Simulation summary

HSE06 predicts that platinum in an interstitial position in alpha-quartz silica in No. 154 (charge +1, spin 1/2, about C2 symmetry, nucleus: O with 2 Si at 1.61 to 1.63 Å, 2.67 Å from the atom with the most spin, mean of 2 alike) has a N_p↑ − N_p↓ in the atom's PAW sphere of 0.013 electrons.
HSE06 gives iron substituting for hafnium in monoclinic hafnium oxide (charge -1, spin 5/2, about C1 symmetry, nucleus: O with 1 Fe at 1.97 Å and 2 Hf at 2.05 to 2.11 Å, 1.97 Å from the atom with the most spin) a N_p↑ − N_p↓ in the atom's PAW sphere of 0.110 electrons.